Calculated properties

formula & space group & system & functional & remark & result \\
\hline
HfNbCN & P3m1 & - & PET-MAD-S 1.6 (machine-learned potential) & without LO-TO splitting & highest optical phonon frequency at Γ 695 cm-1 \\
YInGaP$_{3}$ & C2/m & - & PBE & - & atomic volume 21.0 Å³ per atom \\
ordered GaTe$_{0.25}$Se$_{0.75}$ & P2/m & ε$_{biax}$ = +4.5% in the (001) plane & PBE+D3(BJ) & - & atomic volume 27.5 Å³ per atom \\
trigonal tellurium & - & -4.5% axial strain in the [1$\bar{1}$00] direction & PET-OMat-S+D3(BJ) (machine-learned potential) & - & min. optical phonon freq. at Γ (imag. as negative) 78.66 cm-1 \\
ZnGaAlO$_{4}$ & Imma & ε$_{biax}$ = +1.5% in the (100) plane & r2SCAN & - & maximum first-shell bond length around oxygen 2.017 Å; ε$_{⊥}$ (normal to the (100) plane) -0.998 % \\
AlGa$_{2}$P$_{3}$ & P3m1 & with the lattice vectors of AlGa$_{2}$As$_{3}$ & BLYP & - & calculated band-gap energy 1.05 eV \\
ordered AlAs$_{0.5}$Sb$_{0.5}$ & P$\bar{4}$m2 & - & PBEsol & doubtful & average ε$_{∞}$ 11.30 \\
ZnSiN2 & P-6m2 & at 1.5 GPa & r2SCAN+rVV10 & - & volumetric strain -1.951 % \\